{"formula": "monoclinic CsLiZrSe3", "sg": "P21/m", "xc": "r2SCAN+rVV10", "electron density of states mass [m_e]": 2.4, "effective density of conduction states at 300 K [per cm³]": 9.1e+19, "distance to the next conduction band [eV]": 0.22, "hole mass [m_e]": 0.98, "hole density of states mass [m_e]": 2.7, "effective density of valence states at 300 K [per cm³]": 1.1e+20}
{"formula": "trigonal ZrVAt6", "sg": "P-31m", "xc": "r2SCAN+rVV10", "electron density of states mass [m_e]": 1.5, "effective density of conduction states at 300 K [per cm³]": 4.8e+19, "distance to the next conduction band of its spin [eV]": 0.20, "hole mass [m_e]": 8.8, "hole density of states mass [m_e]": 13, "effective density of valence states at 300 K [per cm³]": 1.1e+21}
{"formula": "monoclinic KCrUO6", "sg": "P21/c", "xc": "r2SCAN+U", "electron density of states mass [m_e]": 20, "effective density of conduction states at 300 K [per cm³]": 2.2e+21, "distance to the next conduction band of its spin [eV]": 0.00, "hole mass [m_e]": 49, "hole density of states mass [m_e]": 18, "effective density of valence states at 300 K [per cm³]": 1.9e+21}
{"formula": "Rb3Pm2AcTe6", "sg": "C2/m", "xc": "r2SCAN+rVV10", "electron density of states mass [m_e]": 1.2, "effective density of conduction states at 300 K [per cm³]": 3.3e+19, "distance to the next conduction band [eV]": 0.24, "hole mass [m_e]": 0.65, "hole density of states mass [m_e]": 1.2, "effective density of valence states at 300 K [per cm³]": 3.2e+19}
{"formula": "brownmillerite-type Sr2In2O5", "xc": "r2SCAN", "electron density of states mass [m_e]": 0.33, "effective density of conduction states at 300 K [per cm³]": 4.7e+18, "distance to the next conduction band [eV]": 2.71, "hole mass [m_e]": 0.77, "hole density of states mass [m_e]": 2.0, "effective density of valence states at 300 K [per cm³]": 7e+19}
{"formula": "cubic CsAt", "sg": "Pm-3m", "xc": "r2SCAN+rVV10", "electron density of states mass [m_e]": 0.24, "effective density of conduction states at 300 K [per cm³]": 3e+18, "distance to the next conduction band [eV]": 0.53, "hole mass [m_e]": 0.91, "hole density of states mass [m_e]": 2.9, "effective density of valence states at 300 K [per cm³]": 1.2e+20}
{"formula": "(C4H10O2N)Cl·H2O", "sg": "P1", "xc": "r2SCAN+rVV10", "electron density of states mass [m_e]": 12, "effective density of conduction states at 300 K [per cm³]": 1e+21, "distance to the next conduction band [eV]": 0.74, "hole mass [m_e]": 18, "hole density of states mass [m_e]": 22, "effective density of valence states at 300 K [per cm³]": 2.5e+21}
{"formula": "monoclinic Rb6AuH2Cl3", "sg": "C2/m", "xc": "r2SCAN+rVV10", "electron density of states mass [m_e]": 1.8, "effective density of conduction states at 300 K [per cm³]": 6.1e+19, "distance to the next conduction band [eV]": 0.23, "hole mass [m_e]": 12, "hole density of states mass [m_e]": 17, "effective density of valence states at 300 K [per cm³]": 1.8e+21}
{"formula": "tetragonal Fr2Rb5O2Br3", "sg": "I4/mmm", "xc": "r2SCAN+rVV10", "electron density of states mass [m_e]": 0.35, "effective density of conduction states at 300 K [per cm³]": 5.3e+18, "distance to the next conduction band [eV]": 0.85, "hole mass [m_e]": 1.6, "hole density of states mass [m_e]": 5.1, "effective density of valence states at 300 K [per cm³]": 2.9e+20}
{"formula": "LaPtCrO6", "sg": "P-31c", "xc": "r2SCAN", "electron density of states mass [m_e]": 5.8, "effective density of conduction states at 300 K [per cm³]": 3.5e+20, "distance to the next conduction band of its spin [eV]": 0.00, "hole mass [m_e]": 5.1, "hole density of states mass [m_e]": 7.2, "effective density of valence states at 300 K [per cm³]": 4.9e+20}
{"formula": "PaMo6S8", "sg": "R-3", "xc": "r2SCAN", "electron density of states mass [m_e]": 3.2, "effective density of conduction states at 300 K [per cm³]": 1.4e+20, "distance to the next conduction band of its spin [eV]": 0.00, "distance to the conduction bottom of the other spin [eV]": 0.40, "hole mass [m_e]": 3.0, "hole density of states mass [m_e]": 3.1}
{"formula": "cubic LiCrO2", "sg": "Fd-3m", "xc": "r2SCAN+U", "electron density of states mass [m_e]": 8.5, "effective density of conduction states at 300 K [per cm³]": 6.2e+20, "distance to the next conduction band of its spin [eV]": 0.00, "hole mass [m_e]": 3.8, "hole density of states mass [m_e]": 3.9, "effective density of valence states at 300 K [per cm³]": 2e+20}
{"formula": "Zn2SiO4-IV", "xc": "r2SCAN", "electron density of states mass [m_e]": 0.37, "effective density of conduction states at 300 K [per cm³]": 5.6e+18, "distance to the next conduction band [eV]": 1.49, "hole mass [m_e]": 5.2, "hole density of states mass [m_e]": 7.6, "effective density of valence states at 300 K [per cm³]": 5.2e+20}
{"formula": "tetragonal LiAcNH", "sg": "P4/nmm", "xc": "r2SCAN", "electron density of states mass [m_e]": 0.42, "effective density of conduction states at 300 K [per cm³]": 6.8e+18, "distance to the next conduction band [eV]": 1.75, "hole mass [m_e]": 0.64, "hole density of states mass [m_e]": 2.9, "effective density of valence states at 300 K [per cm³]": 1.2e+20}
{"formula": "tetragonal Zn5In2S8", "sg": "I-4m2", "xc": "r2SCAN", "electron density of states mass [m_e]": 0.20, "effective density of conduction states at 300 K [per cm³]": 2.3e+18, "distance to the next conduction band [eV]": 0.48, "hole mass [m_e]": 1.2, "hole density of states mass [m_e]": 1.6, "effective density of valence states at 300 K [per cm³]": 5.1e+19}
{"formula": "triclinic Ba2Mn2TiSi2O9(PO4)", "sg": "P-1", "xc": "r2SCAN+U", "electron density of states mass [m_e]": 2.6, "effective density of conduction states at 300 K [per cm³]": 1.1e+20, "distance to the next conduction band of its spin [eV]": 0.57, "distance to the conduction bottom of the other spin [eV]": 2.18, "hole mass [m_e]": 8.9, "hole density of states mass [m_e]": 6.0}
{"formula": "monoclinic RbMgUTe3", "sg": "P21/m", "xc": "r2SCAN+rVV10", "electron density of states mass [m_e]": 0.45, "effective density of conduction states at 300 K [per cm³]": 7.6e+18, "distance to the next conduction band of its spin [eV]": 0.35, "distance to the conduction bottom of the other spin [eV]": 0.48, "hole mass [m_e]": 1.8, "hole density of states mass [m_e]": 3.3}
{"formula": "monoclinic Tl6BrCl5", "sg": "C2/m", "xc": "r2SCAN+rVV10", "electron density of states mass [m_e]": 0.63, "effective density of conduction states at 300 K [per cm³]": 1.3e+19, "distance to the next conduction band [eV]": 0.97, "hole mass [m_e]": 0.47, "hole density of states mass [m_e]": 1.1, "effective density of valence states at 300 K [per cm³]": 3e+19}
{"formula": "NdCuO2", "sg": "R-3m", "xc": "r2SCAN", "electron density of states mass [m_e]": 1.5, "effective density of conduction states at 300 K [per cm³]": 4.7e+19, "distance to the next conduction band [eV]": 1.51, "hole mass [m_e]": 2.2, "hole density of states mass [m_e]": 4.8, "effective density of valence states at 300 K [per cm³]": 2.6e+20}
{"formula": "rhombohedral KPmO2", "sg": "R-3m", "xc": "r2SCAN", "electron density of states mass [m_e]": 1.5, "effective density of conduction states at 300 K [per cm³]": 4.8e+19, "distance to the next conduction band [eV]": 2.27, "hole mass [m_e]": 2.5, "hole density of states mass [m_e]": 5.3, "effective density of valence states at 300 K [per cm³]": 3.1e+20}
{"formula": "Ba2PrRuO6", "sg": "C2/m", "xc": "r2SCAN", "electron density of states mass [m_e]": 1.6, "effective density of conduction states at 300 K [per cm³]": 5e+19, "distance to the next conduction band of its spin [eV]": 0.44, "hole mass [m_e]": 3.1, "hole density of states mass [m_e]": 3.8, "effective density of valence states at 300 K [per cm³]": 1.9e+20}
{"formula": "tetragonal C8H16Cu4I4S4", "sg": "P4/n", "xc": "r2SCAN+rVV10", "electron density of states mass [m_e]": 0.74, "effective density of conduction states at 300 K [per cm³]": 1.6e+19, "distance to the next conduction band [eV]": 0.81, "hole mass [m_e]": 2.8, "hole density of states mass [m_e]": 4.2, "effective density of valence states at 300 K [per cm³]": 2.2e+20}
{"formula": "tetragonal K5Na(S2O6)2Cl2", "sg": "P4/mnc", "xc": "r2SCAN", "electron density of states mass [m_e]": 4.1, "effective density of conduction states at 300 K [per cm³]": 2.1e+20, "distance to the next conduction band [eV]": 0.02, "hole mass [m_e]": 13, "hole density of states mass [m_e]": 19, "effective density of valence states at 300 K [per cm³]": 2e+21}
{"formula": "tetragonal Cs4UO5", "sg": "I4/m", "xc": "r2SCAN", "electron density of states mass [m_e]": 24, "effective density of conduction states at 300 K [per cm³]": 2.9e+21, "distance to the next conduction band [eV]": 0.49, "hole mass [m_e]": 13, "hole density of states mass [m_e]": 19, "effective density of valence states at 300 K [per cm³]": 2.1e+21}
{"formula": "monoclinic Cs2VTe2Se", "sg": "C2/m", "xc": "r2SCAN+rVV10", "electron density of states mass [m_e]": 2.7, "effective density of conduction states at 300 K [per cm³]": 1.1e+20, "distance to the next conduction band of its spin [eV]": 0.03, "hole mass [m_e]": 8.3, "hole density of states mass [m_e]": 8.6, "effective density of valence states at 300 K [per cm³]": 6.4e+20}
{"formula": "orthorhombic BaYAuSeS2", "sg": "Cmcm", "xc": "r2SCAN+rVV10", "electron density of states mass [m_e]": 1.6, "effective density of conduction states at 300 K [per cm³]": 4.8e+19, "distance to the next conduction band [eV]": 0.03, "hole mass [m_e]": 0.98, "hole density of states mass [m_e]": 1.5, "effective density of valence states at 300 K [per cm³]": 4.4e+19}
{"formula": "orthorhombic Li3GaF6", "sg": "Pna21", "xc": "r2SCAN", "electron density of states mass [m_e]": 0.75, "effective density of conduction states at 300 K [per cm³]": 1.6e+19, "distance to the next conduction band [eV]": 0.90, "hole mass [m_e]": 11, "hole density of states mass [m_e]": 9.5, "effective density of valence states at 300 K [per cm³]": 7.3e+20}
{"formula": "Sc2S3", "sg": "Fddd", "xc": "r2SCAN", "electron density of states mass [m_e]": 1.1, "effective density of conduction states at 300 K [per cm³]": 3e+19, "distance to the next conduction band [eV]": 0.00, "hole mass [m_e]": 0.79, "hole density of states mass [m_e]": 1.4, "effective density of valence states at 300 K [per cm³]": 4e+19}
{"formula": "tetragonal Ag2BeSnSe4", "sg": "I-4", "xc": "r2SCAN+rVV10", "electron density of states mass [m_e]": 0.13, "effective density of conduction states at 300 K [per cm³]": 1.2e+18, "distance to the next conduction band [eV]": 1.64, "hole mass [m_e]": 0.81, "hole density of states mass [m_e]": 1.3, "effective density of valence states at 300 K [per cm³]": 3.6e+19}
{"formula": "orthorhombic Rb4At3Br", "sg": "Cmmm", "xc": "r2SCAN+rVV10", "electron density of states mass [m_e]": 0.30, "effective density of conduction states at 300 K [per cm³]": 4.2e+18, "distance to the next conduction band [eV]": 1.12, "hole mass [m_e]": 3.0, "hole density of states mass [m_e]": 3.5, "effective density of valence states at 300 K [per cm³]": 1.6e+20}
{"formula": "triclinic C30H16Cl2CuN4O4", "sg": "P-1", "xc": "r2SCAN+rVV10", "electron density of states mass [m_e]": 8.5, "effective density of conduction states at 300 K [per cm³]": 6.2e+20, "distance to the next conduction band of its spin [eV]": 0.00, "distance to the conduction bottom of the other spin [eV]": 0.01, "hole mass [m_e]": 21, "hole density of states mass [m_e]": 6.4}
{"formula": "monoclinic K3Co2PaO6", "sg": "C2/m", "xc": "r2SCAN+U", "electron density of states mass [m_e]": 5.2, "effective density of conduction states at 300 K [per cm³]": 3e+20, "distance to the next conduction band of its spin [eV]": 0.05, "distance to the conduction bottom of the other spin [eV]": 0.13, "hole mass [m_e]": 4.3, "hole density of states mass [m_e]": 3.9}